Calculated properties

Formula	Symmetry	System	Functional	Surface energy σ [J m⁻²]
trigonal Ir<sub>2</sub>NbTiB<sub>5</sub>	P-3m1	(01-14) surface plane	r2SCAN	2.43
cubic Ni<sub>3</sub>MgB	Pm-3m	(110) surface plane	r2SCAN+rVV10	2.32